We ran PBEsol on the (100) surface of SrMgPd2Ga (I-4m2) (thickness t = 8.4 Å) (remark: doubtful) and found that its density of electronic states g(E) within roughly 0.2 eV on either side of the Fermi level is 0.513 states/eV per atom.